DFT results

Calculations on O solute at the fcc Rh Σ3 (112)[1-10] STGB (interstitial, 2.83 solute atoms per nm²) with DFT (r2SCAN) (remark: the solute changed the boundary's structure) yield a shortest O–Rh interatomic distance of 2.06 Å, a net atomic charge of the O solute from Bader analysis of -0.91 e and a grain boundary expansion relative to the clean boundary, measured along the boundary normal of 0.21 Å.